Calculated properties

Crystal	System	Functional	Remark	Result
bond-breaking step HCOOH* → CHOH* + O* on iodine-precovered molybdenum (321), 5.4 I nm⁻²	1.11 nm² of surface per periodic cell	RPBE//rev-vdW-DF2	the layer rearranges into a higher form than its reference, and a lower one may exist; any barrier to entering the layer is left out	transition-state energy relative to the gas-phase reactant 1.01 eV
CH3CH(CH3)OH* dissociation to CH3CH(CH2)OH* + H* on CH3/Ru(0001) with 5.9 CH3 species/nm²	1.02 nm² of surface per periodic cell	r2SCAN+rVV10//rev-vdW-DF2	the same calculation in rev-vdW-DF2 missed its lab check on clean surfaces' barriers; any barrier to entering the layer is left out	transition-state energy relative to the gas-phase reactant 0.20 eV
reaction SiH3N(CH3)2* → N(CH3)2* + SiH3* on Si-terminated MnP-type RhSi(011) (axes b < a < c) precovered with 3.8 PF3 per nm²	1.58 nm² of surface per periodic cell	rev-vdW-DF2	this method missed its lab check on clean surfaces' barriers; the barrier may be far too high, as the path may not begin at the reactant's lowest pose; only an estimate, as no saddle converged	transition-state energy relative to the gas-phase reactant -0.48 eV; ΔE_a,app (covered − clean), with gas-phase reference states 0.58 eV
reaction Ir(EtCp)(chd)* → Ir(EtCp)* + chd* on Ir(211) precovered with 7.7 CO per nm²	1.82 nm² cell, chd: 1,3-cyclohexadiene	r2SCAN+rVV10//rev-vdW-DF2	the same calculation in rev-vdW-DF2 missed its lab check on clean surfaces' barriers; the barrier may be far too high, as the path may not begin at the reactant's lowest pose; the saddle has no imaginary mode on a rigid slab	transition-state energy relative to the gas-phase reactant -1.45 eV
the reaction RhCl(PF3)2* → RhCl(PF3)* + PF3* on Rh(211) precovered with 7.9 O per nm²	1.78 nm² cell	optB88-vdW//rev-vdW-DF2	the same calculation in rev-vdW-DF2 missed its lab check on clean surfaces' barriers; the barrier may be far too high, as the path may not begin at the reactant's lowest pose; the layer rearranges into a higher form than its reference, and a lower one may exist	transition-state energy relative to the gas-phase reactant -2.26 eV
surface reaction Si2H6* → SiH3SiH2* + H* on NiSi (111), Ni/Si-terminated, carrying 1.9 EtCp per nm² beforehand	1.54 nm² of surface per periodic cell	rev-vdW-DF2	this method missed its lab check on clean surfaces' barriers; any barrier to entering the layer is left out	transition-state energy relative to the gas-phase reactant -0.39 eV
reaction Si2H6* → 2 SiH3* on Si-terminated PtSi(011) (axes b < a < c) precovered with 17.7 Pt per nm²	1.58 nm² of surface per periodic cell	r2SCAN+rVV10//rev-vdW-DF2	the same calculation in rev-vdW-DF2 missed its lab check on clean surfaces' barriers; only an estimate, as no saddle converged; a reactant or product has no intact minimum	transition-state energy relative to the gas-phase reactant -0.42 eV
the reaction Al(CH3)2Cl* → Al(CH3)2* + Cl* on Al/Ir-terminated IrAl(110) precovered with 3.9 Al per nm²	1.02 nm² cell	optB88-vdW//rev-vdW-DF2	the same calculation in rev-vdW-DF2 missed its lab check on clean surfaces' barriers	transition-state energy relative to the gas-phase reactant -1.44 eV
reaction Co(tmeda)Cl2* → CoCl2* + tmeda* on Si-terminated CoSi2(111) precovered with 16.1 Si per nm²	1.49 nm² cell, tmeda: tetramethylethylenediamine	RPBE//rev-vdW-DF2	only an estimate, as no saddle converged; a reactant or product has no intact minimum	transition-state energy relative to the gas-phase reactant 0.24 eV
dissociation of adsorbed SiH4 into adsorbed SiH3 and H on Br-covered, Si-terminated tetragonal MoSi2(112) (6.5 Br nm⁻²)	1.24 nm² of surface per periodic cell	RPBE//rev-vdW-DF2	the layer has a lower arrangement that the search missed; the surface itself rearranges; the layer rearranges into a higher form than its reference, and a lower one may exist	transition-state energy relative to the gas-phase reactant 1.37 eV; ΔE_a,app (covered − clean), with gas-phase reference states 0.67 eV
the reaction Ni(CH2CHCH2)(Cp)* → Ni(CH2CHCH)(Cp)* + H* on Al/Ni-terminated NiAl(110) precovered with 4.3 C2H5 per nm²	0.94 nm² cell	RPBE//rev-vdW-DF2	the layer rearranges into a higher form than its reference, and a lower one may exist	transition-state energy relative to the gas-phase reactant 3.13 eV; ΔE_a,app (covered − clean), with gas-phase reference states 1.57 eV
cleavage of SiH2Cl2* into SiHCl2* + H* on a NbSi2(10-12) slab terminated by Si and pre-covered by 7.8 CH3O per nm²	1.53 nm² of surface per periodic cell	rev-vdW-DF2	this method missed its lab check on clean surfaces' barriers; the saddle has no imaginary mode on a rigid slab; the surface itself rearranges; the layer rearranges into a higher form than its reference, and a lower one may exist	transition-state energy relative to the gas-phase reactant 1.11 eV
dissociation of adsorbed AlCl3 into adsorbed AlCl2 and Cl on Al/Rh-terminated RhAl(110) at a preadsorbed Rh coverage of 15.8 nm⁻²	1.01 nm² of surface per periodic cell	RPBE//rev-vdW-DF2	-	transition-state energy relative to the gas-phase reactant -0.99 eV
the reaction SiCl4* → SiCl3* + Cl* on Co/Si-terminated CoSi(100) precovered with 3.2 Me-amd per nm²	1.56 nm² cell, Me-amd: N,N'-dimethylacetamidinate	optB88-vdW//rev-vdW-DF2	the same calculation in rev-vdW-DF2 missed its lab check on clean surfaces' barriers; the layer has a lower arrangement that the search missed; the barrier may be too low, as DFT didn't follow the whole path; a lower path may have been missed; any barrier to entering the layer is left out	transition-state energy relative to the gas-phase reactant -0.31 eV
WSi2(112) surface reaction SiF4* → SiF3* + F* (tetragonal structure, Si-terminated slab, 14.5 at./nm² of preadsorbed Si)	1.24 nm² of surface per periodic cell	rev-vdW-DF2	this method missed its lab check on clean surfaces' barriers; the barrier may be far too high, as the path may not begin at the reactant's lowest pose; the search may have missed a lower arrangement of the layer; DFT didn't follow the whole path	transition-state energy relative to the gas-phase reactant 0.46 eV; ΔE_a,app (covered − clean), with gas-phase reference states -0.21 eV
reaction SiCl4* → SiCl3* + Cl* on Si-terminated IrSi(011) (axes b < a < c) precovered with 19.1 Ir per nm²	1.57 nm² of surface per periodic cell	optB88-vdW//rev-vdW-DF2	the same calculation in rev-vdW-DF2 missed its lab check on clean surfaces' barriers	transition-state energy relative to the gas-phase reactant -0.41 eV